DFT results

clean TiN(100) vs. a-SiO2 with 4.1 OH/nm², initial uptake of MoCl5 after the inhibitor pyrrole (100 Pa; a layer with a one-molecule gap in each cell wherever it stays), precursor at 10 Pa by transition-state theory on rev-vdW-DF2//r²SCAN+rVV10 (no better than guessing on published processes) (remark: this method missed its lab check on sticking probabilities; first steps on ideal surfaces, not a film's selectivity; one patch of a glass that a learned potential made; the limits are for a further step that takes 1 s or no time; the slab has a lower form; this approach missed its lab check on selectivity; uptake on SiO2 is rough; uptake on TiN(100) may be too high) => lower limit of log10 of the uptake rate on TiN(100) over that on SiO2 at 550 °C -0.1, upper limit of log10 of the uptake rate on TiN(100) over that on SiO2 at 550 °C 2.8
intermetallic Zr6CuBi2 (P-62m, No. 189), r2SCAN structure by r²SCAN + SOC + Boltzmann transport with a constant mean free path (remark: the same calculation in r2SCAN missed its lab check; so anisotropic that a polycrystal's value can lie far from the mean) => ordinary low-field Hall coefficient R_H for B ∥ a at 295 K (negative for electrons) 0.716 ×10⁻¹⁰ m³/C, low-field ordinary Hall coeff. (295 K, B ∥ c, n-type negative) 31.1 ×10⁻¹⁰ m³/C, ordinary R_H at 295 K (low-field limit, directional average, negative if electron-like) 10.8 ×10⁻¹⁰ m³/C